Computed values

Q: What does HSE give for an O vacancy holding one H (charge 0; as H on metal; the missing O was bonded to 3 Ga; nearest metals Ga at 1.9 Å, Ga at 2.0 Å, Ga at 2.4 Å, Zn at 2.9 Å and Zn at 3.4 Å) in amorphous Ga-Zn oxide (Ga:Zn = 1:1) (remark: not checked against measurements; a learned potential made the glass; it may ionize in a larger cell)?
A: The energy relative to the average of the two neighboring charge states (positive if this form is never stable) is 0.75 eV.

Q: What does r2SCAN-D4//ωB97X-D3(BJ) give for the reactant complex of the gas-phase oxidative addition Rh(acac)(CO) + PH3 → RhH(acac)(PH2)(CO) (singlet; acac: acetylacetonate) (remark: not checked against measurements)?
A: The enthalpy relative to the separated reactants at 298 K is -204.6 kJ mol⁻¹.

Q: What does rev-vdW-DF2 give for a parallel bilayer of CdI2-type PbBr2 in AbC BcA stacking (sites lettered from the bottom, anions in capitals) (remark: not checked against measurements; sensitive to the choice of valence shells)?
A: The ΔE relative to AbC AbC stacking is 1.87 meV per unit cell and the interlayer spacing d (between the facing atomic planes) is 2.984 Å.

Q: What does HISS give for the Pt-Te pair (Pt_Si–Te_Si) in diamond cubic silicon in #227 (total spin moment of 1 μB in the +1 charge state and 0 μB in the 0 charge state) (remark: the spin is unsure; from an extrapolated curve; such barriers missed their lab check, and real ones can be far lower)?
A: The classical hole capture barrier at charge 0 from the configuration coordinate diagram is 0.48 eV.

Task: estimate the r²SCAN result for the C-Sc pair (C_Si–Sc_Si) in 4H-silicon carbide (4H polytype, charge -1, C1 symmetry, local vibrational mode: the 4th highest of 5, mostly of atoms other than the defect's C, in a phonon gap).
Answer: modal kinetic energy fraction (one C at 1.60 Å from the defect C) 0.42, kinetic-energy fraction of the mode carried by the higher-contributing of 2 C atoms 1.71 Å from the defect's C 0.11, fraction of the mode's kinetic energy on a C atom 1.71 Å from the defect C (smaller fraction of 2 such atoms) 0.10, modal kinetic energy fraction (one C at 1.65 Å from the defect C) 0.09 and mode KE fraction on one nearby Sc 0.04

Q: What does RPBE ΔSCF on r2SCAN+rVV10 geometries give for a C atom (bonded to 3 H and C; one of 2 alike) of intact adsorbed SiMe3(NEt2) on adsorbate-free Ru (0001) facet (adsorbate coverage of 0.99 per nm²) (remark: not checked against measurements; the hole is probably overscreened in this small cell; a charge-transfer final state, so the main line may lie higher)?
A: The core-level C 1s binding-energy shift (relative to C bonded to 3 H and C in gaseous SiMe3(NEt2), after adding the adsorbate-free surface's work function) is 0.06 eV.

Task: estimate the harmonic transition-state theory on r2SCAN+rVV10//rev-vdW-DF2 result for the reaction Si3H8* → SiH3SiH2* + SiH3* on Ru/Si-terminated CsCl-type RuSi(110) precovered with 7.2 Cl per nm² (slab cell with a surface area of 0.97 nm²) (remark: the same calculation in rev-vdW-DF2 missed its lab check on clean surfaces' barriers; the surface itself rearranges; an adsorbate has partly split; the layer rearranges into a higher form than its reference, and a lower one may exist; only an estimate, as no saddle converged).
Answer: log10 of the reverse rate coefficient in s⁻¹ per surface site at 300 °C, for unit coverages of the reacting species 7.2

Task: estimate the HSE result for the La-Y pair (La_Zr–Y_Zr) in HZO in #7 (polar orthorhombic phase, Hf and Zr in alternate (001) planes, charge -1, spin 1/2, about C1 symmetry, nucleus: La with 8 O at 2.29 to 2.94 Å, part of the defect, 2.29 Å from the atom with the most spin) (remark: this charge is never the stable one; the isotropic part lacks core polarization).
Answer: isotropic hyperfine constant a_iso of ¹³⁹La 132 MHz and b(¹³⁹La) (A∥ = a_iso + 2b) 53.2 MHz

Q: What does transition-state theory on r2SCAN+rVV10 give for a lone Co adatom on the Ti-alloyed Al(111) surface, with Ti in 25% of top-layer sites (remark: not checked against measurements; the adatom is metastable, as it's lower once it enters or rearranges the surface; functionals disagree on its spin; the added element's arrangement is assumed)?
A: The hop frequency per pathway in the easiest direction at 25 °C is 2e+08 s⁻¹, the hop frequency per pathway in the easiest direction at 100 °C is 1.3e+09 s⁻¹, the hop frequency per pathway in the easiest direction at 250 °C is 1.1e+10 s⁻¹ and the hop frequency per pathway in the easiest direction at 400 °C is 3.5e+10 s⁻¹.

Task: estimate the r²SCAN result for Ta hopping between interstitial positions in tetragonal CNTi2 in #141 (alloy with ordered site occupancies).
Answer: q_Bader(Ta) at the transition state 1.52 e, magnetic moment of Ta at the transition state 0 μ_B, transition-state relaxation volume 29.2 Å3, minimum Ta-N distance at the transition state 1.92 Å, minimum Ta-Ti distance at the transition state 2.28 Å and minimum Ta-C distance at the transition state 2.46 Å

Task: estimate the r2SCAN+rVV10 result for the band of the Ir-C stretch of CH2 bonded to C and Ir (mixed with the skeletal bend at CH2 bonded to two C; one mode per cell) at the reacting site after the step Ru(EtCp)2 → C14H17Ru* + H* (Ru(EtCp)2 dissociates at a C-H bond of an ethyl's CH3) on bare (111)-oriented Ir (1.0 nm² per periodic cell) (remark: the product may have lower forms).
Answer: bond length averaged over the stretching bonds 2.129 Å, Cartesian force constant of the bonded pair projected onto the bond axis 6.7 eV/Å² and contrib. of named motion to band 37 %

Task: estimate the optB88-vdW//rev-vdW-DF2 result for the reaction 3 MoBr4(g) + 5 SiH3CH3(g) → Mo3Si(s) + 4 SiHBr3(g) + 11/2 H2(g) + 5 CH3(g) (remark: this method missed its lab check, putting depositions too far uphill).
Answer: E_elec(products) − E_elec(reactants) 3.70 eV, Gibbs reaction energy at 200 °C, all gases at 1 bar each -0.44 eV, Gibbs reaction energy at 300 °C, all gases at 1 bar each -1.16 eV and Gibbs reaction energy at 400 °C, all gases at 1 bar each -1.89 eV

Task: estimate the ωB97M-V//ωB97X-D3(BJ) result for the gas-phase protolysis Pt(CH3)3Cp + HI → Pt(CH3)3I + CpH (remark: this method missed its lab check on activation energies).
Answer: enthalpy barrier at 298 K with respect to the free reactants on the singlet potential energy surface 79.3 kJ mol⁻¹

Q: What does r2SCAN+rVV10 give for the reaction GeCl2(g) + Cl* → GeCl3* (insertion in a surface bond) at a surface Ge atom on Cl-covered Ge(111) (1.25 nm² cell) (remark: not checked against measurements)?
A: The forward reaction barrier from the adsorbed state is 0.88 eV, the ΔETS with reactants at infinite separation as reference is 0.57 eV, the reverse barrier height Eb,rev is 0.87 eV and the overall reaction barrier, maximum energy rise from any state to a subsequent state is 0.88 eV.

Q: What does HSE give for an N dangling bond with three Ga back bonds close to the interface of HfO2 on (0001) GaN (1.2 Å into the GaN from interface 2, the N face, (000-1), of GaN against HfO2, total charge 0, reaction: N-H → bare N + H on a nearby anion) (remark: one path at one site in one model; not checked against measurements)?
A: The forward barrier height is 2.04 eV, the back-reaction barrier, Eb,rev is 0.48 eV and the reaction energy (negative = exothermic) is 1.55 eV.

Q: What does r2SCAN+rVV10 give for polar o-Hf0.5Zr0.5O2 co-doped on the cation sublattice with Mg (3.12%) and Ta (6.25%) (stress-free, Zr15Hf14Ta2MgO64 SQS supercell, one configuration)?
A: The average effective coordination number of Ta is 6.6, the average length of bonds to Ta is 2.045 Å, the average effective coordination number of Hf is 6.8, the average length of bonds to Hf is 2.130 Å, the average effective coordination number of Zr is 6.7 and the average length of bonds to Zr is 2.142 Å.

Task: estimate the rev-vdW-DF2//r2SCAN+rVV10 result for the etch step (*O)3SiF + HCl(g) + NH3(g) → (*O)2SiClF + *OH + NH3(g) (HCl breaking the Si-O back bond, with NH3 as the proton's relay) on hydroxylated (101) face of α-cristobalite (SiO2) bearing 4.9 Q³ silanols per nm² (A_cell = 1.63 nm²) (remark: not checked against measurements; a better way to the gas may need less; the product is barely a minimum).
Answer: desorption energy of the gas-phase product 0.55 eV

Task: estimate the r2SCAN ΔSCF result for a Ga atom (with a share of the trapped electrons; neighbours O at 1.85, 1.94, 2.00 and 2.08 Å; nearest metal In at 2.89 Å; 1.77 Å from the defect) at an O vacancy (charge 0; the missing O was bonded to 2 In, 1 Ga and 1 Zn; nearest metals In at 1.7 Å, Ga at 1.8 Å, Zn at 2.2 Å, In at 2.4 Å and In at 3.4 Å) in amorphous In-Ga-Zn-O (In:Ga:Zn = 3:2:1) (remark: not checked against measurements; a learned potential made the glass).
Answer: XPS chemical shift ΔEb of the Ga 2p level relative to its mean in the defect-free film -0.34 eV

Q: What does r2SCAN+rVV10 give for a shorted capacitor of wurtzite Al0.67Sc0.33N (0001) on Pt(111) and under Au(111) (8 cation planes thick, ordered alloy with zigzag chains of the rarer cation, fcc Pt and fcc Au strained to fit the film, abrupt single-domain model, polarized toward the top interface, planes counted from the interface that the polarization points away from) (remark: not checked against measurements)?
A: The average cation charge from Bader analysis in cation layer 7 is 2.24 e and the average cation charge from Bader analysis in cation layer 8 is 2.20 e.

Q: What does r2SCAN+rVV10 give for an isolated S adatom on the bare InP(110) surface (remark: not checked against measurements; probably depends on the cell's size)?
A: The adatom binding energy relative to the free atom (negative = bound) is -3.259 eV.

Task: estimate the r²SCAN result for an In atom (bonded to 6 O; 4.00 Å from the defect) at an O vacancy holding one H (charge -1; as H on metal; the missing O was bonded to 2 In, 1 Ga and 1 Zn; nearest metals Zn at 2.0 Å, Ga at 2.1 Å, In at 2.3 Å, In at 2.5 Å and In at 3.2 Å) in amorphous In-Ga-Zn-O (In:Ga:Zn = 3:1:1) (remark: such values missed their lab check, which had only other elements; a learned potential made the glass; it may ionize in a larger cell; metals trap two of the electrons, and in HSE06 such forms are almost never as stable as charge +1; the sign means little, as η is near 1).
Answer: quadrupole coupling constant C_Q of ¹¹⁵In -277 MHz and EFG asymmetry parameter η 0.97

Q: What does GGA-PBEsol give for the Si impurity on the (110) surface of cubic tungsten in #229 (one terrace-adsorbed Si atom per 8.2 Å of ledge, on an unreconstructed vicinal (5 4 -1) face with ledges along [1-11] and terraces 11.6 Å across)?
A: The perpendicular distance d⊥ above the bulk-terminated terrace is 1.72 Å and the d_min(Si-W) is 2.43 Å.

Q: What does GGA-PBEsol give for a 6-atom W cluster on bare C54-TiSi2(001) (unreacted with the surface) (remark: the same calculation in r2SCAN+rVV10 missed its lab check; rests on an intact structure that is metastable against reacting with the surface; the thin slab distorts; the surface is metastable, as it has a lower form)?
A: The total energy difference, heaped or upright configuration minus flat-lying configuration is -0.31 eV.

Task: estimate the LAK on r2SCAN geometries result for an O atom (bonded to 3 Ga; 3.16 Å from the defect) at an O vacancy with one H 3.6 Å away (charge -1; as H on metal; the missing O was bonded to 3 In and 1 Ga; the metals nearest to the vacant site are Zn at 1.5 Å, Ga at 1.6 Å, In at 2.5 Å, Zn at 2.8 Å and Zn at 3.5 Å) in amorphous In-Ga-Zn-O (In:Ga:Zn = 3:1:2) (remark: such values missed their lab check; a learned potential made the glass; it may ionize in a larger cell; metals trap two of the electrons, and in HSE06 such forms are almost never as stable as charge +1).
Answer: nuclear quadrupole coupling constant C_Q of ¹⁷O 4.86 MHz